Sr₂TeBr₂ (#166) by TASK → computed smallest direct gap 4.885 eV
Be₂SeTe (110) (#122), t_film = 7.6 Å by hybrid DFT (HSE06) → computed smallest direct gap 3.398 eV
Ca2HgI4 (R-3m), sheet, 2 layers by HISS+SOC → computed smallest direct gap 4.237 eV, hole mass (harmonic mean over directions) 2.451 m_e
mercury tin sulfide (HgSnS) (#156), (112̄0)-oriented surface, t_film = 3.9 Å by hybrid DFT (HSE06) → computed smallest direct gap 1.937 eV
Mg₂SeTe (110) (#122), t_film = 8.8 Å by MS-B86bl → computed smallest direct gap 3.222 eV
BaZrN2, (100) film, about 10 Å thick by hybrid DFT (HSE06) → computed smallest direct gap 1.965 eV
SnGe₂Si₂ (110) (#12), hydrogen-terminated film, 8.0 Å thick by hybrid DFT (HSE06) → computed smallest direct gap 2.257 eV, surface energy relative to the bulk and H2 molecules 0.291 J/m²
magnesium zinc sulfide (MgZnS₂) (#26) by hybrid DFT (HSE06) → computed smallest direct gap 3.877 eV